First-principles data

Cu3Mn3Se8 [R-3m, No. 166], spins parallel by HISS → largest local spin magnetic moment μ_spin 3.750 μ_B
Hg3Zn2Te5 [R3m] by PET-MAD-S 1.6 (machine-learned potential) (remark: without LO-TO splitting) → ω_max(Γ) 186 cm⁻¹
ilmenite-type calcium stannate, +2.25% shear strain between [0001] and [1-100] by DD-r2SCANH → calculated lowest direct band-gap energy E_dir 6.314 eV
GeBr4 (germanium tetrabromide) [I-42m, No. 121], at 4.5 GPa by r2SCAN+D3(BJ) (remark: doubtful) → hole effective mass (harmonic mean over directions) 0.733 mₑ
ZrNbB2 [Amm2, No. 38] by PBEsol+DMFT → maximum PM-phase persistent d-shell moment 0.093 μ_B, largest unscreened (instantaneous) d-shell local moment 1.699 μ_B
Ga2InAg3Se6 [C2/m, No. 12] by BEEF-vdW → ΔH_f -0.3 eV atom⁻¹
C12H8AuN5O3 [C2], -0.75% biaxial strain in the (001) plane by HSE06+D3(BJ) → calculated E_g 2.4 eV
ZrSn2S3Te3 [P3m1, No. 156] by r2SCAN+rVV10 → ΔH_f -0.7 eV atom⁻¹
LaSr5N4 [C2/m, No. 12] by PET-MAD-S 1.6 (machine-learned potential) → shear modulus (VRH average) 27.39 GPa, Hill-averaged Young's modulus 68.58 GPa, VRH Poisson's ratio 0.252, longitudinal sound velocity v_l (polycrystalline) 4.323 km s⁻¹, polycrystalline transverse sound velocity 2.490 km s⁻¹, Debye temperature (elastic) 286.2 K
CoCr3 [Pm-3n, No. 223], +1.6% uniaxial strain along [001] by DFT-PBEsol → calculated E_g 0.0 eV
Li6AsSb [P-6m2] by WC → elastic constant C13 2.26 GPa, elastic constant C33 83.58 GPa, elastic constant C44 19.17 GPa, VRH Poisson's ratio 0.165, longitudinal sound velocity v_l (polycrystalline) 5.003 km s⁻¹, polycrystalline transverse sound velocity 3.169 km s⁻¹
CaZrO3 (calcium zirconate) [Cmcm, No. 63] by rigid-ion Morse (force field) → ω_max(Γ) of the simulation cell 931.8 cm⁻¹